Crystal & Case & Functional & Remark & ¹⁷O quadrupolar coupling constant C_Q [MHz] & Quadrupole asymmetry parameter η \\
\hline
reduced-density amorphous InGaZnO$_{4}$ (ρ = 5.24 g cm⁻³) & O atom (bonded to 2 Ga and 1 Zn; 3.81 Å from the defect) at an O vacancy (charge +2; the missing O was bonded to 1 In, 1 Ga and 1 Zn; nearest metals In at 2.5 Å, Zn at 2.7 Å, Ga at 2.8 Å, Zn at 3.0 Å and In at 3.1 Å) & r2SCAN & such values missed their lab check; a learned potential made the glass & 4.81 & 0.45 \\